Computed values

Task: estimate the MACE-MPA-0+D3(BJ) (machine-learned potential) result for HfGe2SiO8 [Cmmm] (+2.4% uniaxial strain along [010]).
Answer: V/N 10.0 Å³ per atom

Task: estimate the DFT-LDA result for Ba2FScTe3 [I4mm] (at 3 GPa).
Answer: theoretical minimum direct energy gap 0.545 eV

Q: What does vdW-DF-cx give for Mo3Te8Zr [Pm] (at 1 GPa)?
A: The D(E) averaged from about 0.4 eV below to about 0.4 eV above E_F is 0.510 states/eV per atom.

Q: What does SevenNet-0 (machine-learned potential) give for Al2Au3Cu2Pd2 [P3m1] (+0.75% uniaxial strain along [0001])?
A: The strain energy per atom is 0.220 meV/atom and the uniaxial tensile stress (negative in compression) is 0.617 GPa.